First-principles data

* Be4N2S (space group Fd-3m): r2SCAN ΔE vs. competing phases 75 meV/atom
* Th3Si3Br2 (space group C2/m, monoclinic): r²SCAN+rVV10 ΔE vs. competing phases 61 meV/atom
* Li4CdAs2 (space group R3m): r²SCAN+rVV10 ΔE vs. competing phases 2 meV/atom
* Rb2PdPb6 (space group P-62m, hexagonal): r²SCAN+rVV10 ΔE vs. competing phases 57 meV/atom, electronic density of states at the Fermi level N(EF) 0.54 per eV per atom
* Au2Sn (space group Pnma, orthorhombic): r2SCAN ΔE vs. competing phases 27 meV/atom, electronic density of states at the Fermi level N(EF) 0.32 per eV per atom
* Li3YBi2Se2S4 (space group P-3m1): r²SCAN+D4 ΔE vs. competing phases 11 meV/atom
* Sr(HF)2(HF2)F (space group P1, triclinic): r2SCAN ΔE vs. competing phases 19 meV/atom
* Li5NiCuSi2 (space group P3m1): r2SCAN ΔE vs. competing phases 38 meV/atom, electronic density of states at the Fermi level N(EF) 0.43 per eV per atom
* Ca3Cu2Al2As4 (space group R-3m, rhombohedral): r²SCAN+rVV10 ΔE vs. competing phases 68 meV/atom
* Ca2Pt3 (space group Immm): r2SCAN ΔE vs. competing phases -3 meV/atom, electronic density of states at the Fermi level N(EF) 0.28 per eV per atom
* NH4Na2I3 (space group Imm2, orthorhombic): r²SCAN+rVV10 ΔE vs. competing phases 34 meV/atom
* Lu6(BO3)4(CO3)2(C2O4) (space group P2_1/c, monoclinic): r2SCAN ΔE vs. competing phases 48 meV/atom
* Sr2In (space group I4/mmm, tetragonal): r2SCAN ΔE vs. competing phases 41 meV/atom, electronic density of states at the Fermi level N(EF) 0.73 per eV per atom
* 1T-Sc2CCl2 (space group P-3m1): r²SCAN+rVV10 ΔE vs. competing phases -59 meV/atom
* MgZrH4 (space group P4/mmm): r2SCAN ΔE vs. competing phases 52 meV/atom, electronic density of states at the Fermi level N(EF) 0.19 per eV per atom
* CsNa2 (space group Imma, orthorhombic): r2SCAN ΔE vs. competing phases 21 meV/atom, electronic density of states at the Fermi level N(EF) 0.55 per eV per atom
* LiCdSb (space group P6_3mc, hexagonal): r²SCAN+rVV10 ΔE vs. competing phases 44 meV/atom
* SrO (space group P6_3/mmc, hexagonal): r²SCAN+rVV10 ΔE vs. competing phases 47 meV/atom
* MgPdPtSn2 (space group P3m1, trigonal): r2SCAN ΔE vs. competing phases 64 meV/atom, electronic density of states at the Fermi level N(EF) 0.19 per eV per atom
* NaHoIn6 (space group Fm-3m, cubic): r2SCAN ΔE vs. competing phases 18 meV/atom, electronic density of states at the Fermi level N(EF) 0.46 per eV per atom
* Sc2CSb (space group P6_3/mmc, hexagonal): r2SCAN ΔE vs. competing phases 5 meV/atom, electronic density of states at the Fermi level N(EF) 0.27 per eV per atom
* Ga2Se5 (space group P2_1, monoclinic): r²SCAN+D4 ΔE vs. competing phases 37 meV/atom
* Be2Br3F (space group P-31m): r2SCAN ΔE vs. competing phases 18 meV/atom
* Mo4Ni3Al5B4 (space group Pmmm, orthorhombic): r2SCAN ΔE vs. competing phases 49 meV/atom, electronic density of states at the Fermi level N(EF) 0.40 per eV per atom